Within GGA-PBEsol, Sn4PbHgSe6 (C2/m) is found to have a density of states within about 0.4 eV of the Fermi level of 0.274 states/eV per atom and an energy of mixing from Sn5HgSe6 and Pb5HgSe6 in the C2/m structure of 2.815 meV/atom.

Within r2SCAN+SOC, Cᵢ⁰ in ScTi₂InC (P4/mmm) (30-atom supercell) is found to have a density of states within about 0.4 eV of the Fermi level of 0.575 states/eV per atom.

Within GGA-PBEsol, Ge_{Sb} in Au₂In₂SnSb (P-4m2) (site fraction 1/4) is found to have a density of states within about 0.4 eV of the Fermi level of 0.414 states/eV per atom.

Hf₃Ta₄C₇ (C2/m) was studied in r²SCAN, where its density of states within about 0.4 eV of the Fermi level equals 0.226 states/eV per atom.